DFT results

We ran r²SCAN+rVV10 on ZnBe2Mn2S5 (space group P3m1, #156) and found that its density ρ is 3.29 g/cc, its energy relative to competing phases is 66 meV per atom and its cohesion energy is 4.24 eV atom⁻¹. We ran r²SCAN+rVV10 on Na5WO4N (space group Cmc21, #36) and found that its density ρ is 4.25 g/cc, its energy relative to competing phases is -10 meV per atom and its cohesion energy is 4.49 eV atom⁻¹. We ran r2SCAN meta-GGA on Ru8B7P (space group Pmm2, #25) and found that its formation energy is -0.4 eV atom⁻¹. When MnClF2 (space group P4/mmm, #123) is calculated with r²SCAN+rVV10, the theoretical E_g is 0.0 eV. When AlMoSCl4 (space group C2/c, #15) is calculated with r²SCAN+U+rVV10, the maximum local magnetic moment is 2.03 Bohr magnetons, the magnetic polarization J is 0.00 T and the energy of the lowest non-ferromagnetic order relative to the ferromagnetic state is -11.5 meV per magnetic atom. We ran r²SCAN0 on tetragonal LaOF (space group P4/nmm) and found that its total magnetic moment per atom is 0.0 μ_B/atom. We ran r²SCAN+D4 on Si2H5Cl2 (space group P1, #1) and found that its formation energy is -0.3 eV atom⁻¹. We ran r2SCAN meta-GGA on CeCo2As2 (space group I4/mmm, #139) and found that its density ρ is 8.17 g/cc, its energy relative to competing phases is 41 meV per atom, its cohesion energy is 4.58 eV atom⁻¹ and its total DOS at the Fermi energy is 0.62 per eV per atom. When RbAgSe2 (space group P4/mbm, #127) is calculated with HSEsol, the volume is 29 Å³ per atom. We ran r2SCAN meta-GGA on K2ThO3 (space group C2/m, #12) and found that its total magnetic moment per atom is 0.0 μ_B/atom. When VO (space group Amm2, #38) is calculated with r²SCAN+U, the maximum local magnetic moment is 2.15 Bohr magnetons, the magnetic polarization J is 0.00 T and the energy of the lowest non-ferromagnetic order relative to the ferromagnetic state is -450 meV per magnetic atom. When SrBe2As2 (space group P-3m1) is calculated with HSE06 hybrid DFT, the theoretical direct band gap is 1.72 eV. When Na2BeGeO4 (space group I-4) is calculated with DFT (PBE), the total magnetic moment per atom is 0.0 μ_B/atom. We ran r²SCAN+rVV10 on RbYSe2 (space group R-3m, #166) and found that its total magnetic moment per atom is 0.0 μ_B/atom. When Tl2Cu2HfTe4 (space group P42/mcm) (element: Tl) is calculated with PBEsol, harmonic, the Tl RMS thermal displacement per Cartesian direction at 298 K from PBEsol is 0.216 angstrom. We ran an optimally tuned hybrid (PBE-based) on AlPO4 (space group I-4, #82) and found that its theoretical difference between the minimum direct gap and the fundamental gap with the optimally tuned hybrid functional is 0.00 eV, its optimally tuned short-range exact-exchange fraction is 44.0 % and its spatial spread of the Wannier orbital on which the hybrid functional is tuned is 3.00 Å².